| formula | symmetry | system | method | result |
|---|---|---|---|---|
| CrB-type MnB | - | carbon-for-boron substitution, C doping level: 25% | LDA | average DOS within approximately ±0.4 eV of the Fermi level 0.707 states/eV per atom; near-EF spin polarization 16.13 %; net magnetic moment of the simulation cell (spin only) 6.189 μ_B; maximum site-projected spin moment 1.579 μ_B |
| Fe₆Co₃Pt₄Ni₃ | No. 65 | chromium-for-iron substitution (next to 2 Co, 4 Fe, 2 Ni and 4 Pt), 1-in-12 replacement | r²SCAN | average DOS within approximately ±0.4 eV of the Fermi level 0.617 states/eV per atom; near-EF spin polarization -41.73 %; net magnetic moment of the simulation cell (spin only) 55.42 μ_B; maximum site-projected spin moment 3.226 μ_B |
| Ni₄Cu₅ | No. 139 | - | BEEF-vdW | average DOS within approximately ±0.4 eV of the Fermi level 1.137 states/eV per atom; near-EF spin polarization -12.50 %; maximum site-projected spin moment 0.129 μ_B |
| CaZr2Ir2 | Fmmm | - | r²SCAN | average DOS within approximately ±0.4 eV of the Fermi level 0.634 states/eV per atom |
| Ni6InSb | P4/mmm | - | r2SCAN+rVV10 | average DOS within approximately ±0.4 eV of the Fermi level 0.780 states/eV per atom |
| NbRuPt₂ | No. 123 | cobalt-for-ruthenium substitution, 1-in-8 replacement | r²SCAN | average DOS within approximately ±0.4 eV of the Fermi level 0.545 states/eV per atom; near-EF spin polarization -6.16 %; net magnetic moment of the simulation cell (spin only) 2.012 μ_B; maximum site-projected spin moment 1.790 μ_B |
| Zr₃Zn₃N | No. 227 | antimony-for-zinc substitution (12-fold site), 1-in-12 replacement | vdW-DF | average DOS within approximately ±0.4 eV of the Fermi level 0.630 states/eV per atom |
| Na3B20 | Cmmm | neutral B vacancy (site 2 of 6), 46-atom cell | HSE06 | average DOS within approximately ±0.4 eV of the Fermi level 0.059 states/eV per atom |